Simulation summary

[DFT (LDA)] orthorhombic AlB3P2Sb2 [#35] (remark: doubtful: it includes the strain energy of another functional's geometry): E_form = 0.19 eV atom⁻¹
[DFT-r2SCAN] trigonal Li2GeF6 [#162]: c-axis lattice thermal conductivity at 300 K = 5.386 W/m·K